Simulation summary

Formula, System, Method, Remark, Result
bare In0.5Ga0.5As(110) surface, "surface Ga atom (bonded to 2 As, and to 2 F of the adsorbate; 0.2 Å below the adsorbate-free surface's top heavy atom) beside reacted ClF3 (split into Cl (on As and In), F (on Ga), F (on In) and F (on Ga and In)), coverage 0.69 per nm²", PBEsol ΔSCF on r²SCAN+rVV10 geometries, "its lab check passed, but had no case like this; the alloy is an ordered stand-in; other products may be lower", Ga 2p3/2 relative binding energy (substrate line set to zero) 0.00 eV
α-cristobalite SiO2(101) slab with single (Q3) silanols at a coverage of 4.9 nm⁻², "Ga atom (in C2H7GaN; bonded to N and C, and to 2 O of the surface) of the adsorbed product of the step O-GaEt2* + NH3 → O-GaEt(NH2)* + C2H6 (earlier: GaEt3 binds at O-H and loses Et as C2H6), coverage 0.61 per nm²", PBEsol ΔSCF on r²SCAN+rVV10 geometries, not checked against measurements; the product may have lower forms, Ga 2p3/2 core-level shift (CLS) vs. gas-phase TEGa Ga bonded to 3 C 0.70 eV
"fluorinated β-Ga2O3(010), 2.9/nm² terminal F and 8.7/nm² bridging F", "surface Ga atom (bonded to 3 F and 3 O; 1.5 Å below the adsorbate-free surface's top heavy atom) beside reacted SiMe3Cl (split into C3H9Si (on F) and Cl (on Ga)), coverage 0.73 per nm²", r²SCAN ΔSCF on r²SCAN+rVV10 geometries, "its lab check passed, but had no case like this; the surface is metastable, as it has a lower form; other products may be lower", Ga 2p3/2 relative binding energy (substrate line set to zero) -0.12 eV; initial-state contribution to the Ga 2p3/2 core-level shift relative to the substrate peak -0.60 eV; final-state (screening) contribution to the Ga 2p3/2 binding energy shift from the substrate line 0.48 eV
bare GaN(10-10) surface, "surface Ga atom (bonded to 4 N, and to Al of the adsorbate; 1.2 Å below the adsorbate-free surface's top heavy atom) beside intact adsorbed AlCl3, coverage 1.01 per nm²", PBEsol ΔSCF on r²SCAN+rVV10 geometries, "its lab check passed, but had no case like this; at best metastable, as a reacted form is lower", Ga 2p3/2 relative binding energy (substrate line set to zero) 0.20 eV